DFT results

Ti(HI)(NH)I adsorbate on the N/Ti-terminated TiN(100) facet | rev-vdW-DF2 (remark: this method missed its lab check) | formation energy (against Ti(s), HI(g), NH3(g) and H2(g)) -3.10 eV
Ta((CH3)3CN)(N(CH3)2)2(NH) adsorbed on N-terminated ε-TaN(10-11) | optB88-vdW//rev-vdW-DF2 (remark: the same calculation in rev-vdW-DF2 missed its lab check) | formation energy (against Ta(s), CH4(g), NH3(g) and H2(g)) 0.63 eV
CCHCHC(C)CHC on the (0001) surface of ruthenium | r2SCAN+rVV10//rev-vdW-DF2 (remark: the same calculation in rev-vdW-DF2 missed its lab check) | formation energy (against CH4(g) and H2(g)) 7.32 eV
CH2 adsorbed on Si-terminated t-MoSi2(112) | optB88-vdW//rev-vdW-DF2 (remark: the same calculation in rev-vdW-DF2 missed its lab check) | formation energy (against CH4(g) and H2(g)) 0.58 eV
Ru(cyclo[CH2CHCHCHCHCH])(CO)3 adsorbed on Al-terminated RuAl(100) | optB88-vdW//rev-vdW-DF2 (remark: the same calculation in rev-vdW-DF2 missed its lab check; some starts fell apart, so it may be short-lived) | formation energy (against Ru(s), CH4(g), H2O(g) and H2(g)) 10.01 eV
Al(acac)I adsorbed on Al/Ni-terminated NiAl(110), acac: acetylacetonate | r2SCAN+rVV10//rev-vdW-DF2 (remark: the same calculation in rev-vdW-DF2 missed its lab check; some starts fell apart, so it may be short-lived) | formation energy (against Al(s), CH4(g), H2O(g), HI(g) and H2(g)) 1.41 eV
CH3NHCCH2 adsorbate on the Co/Si-terminated CoSi(100) facet | rev-vdW-DF2 (remark: this method missed its lab check) | formation energy (against CH4(g), NH3(g) and H2(g)) 2.50 eV
V_O near the a-Al2O3/bixbyite-In2O3(001) interface, 1.9 Å into the amorphous Al2O3 from interface 2, at a site bonded to 3 Al, Fermi level at the VBM of bixbyite In2O3, against O2 molecules | HSE06 (remark: one site in one model; a lower structure may be missing; not checked against measurements) | formation energy (charge +2) -3.02 eV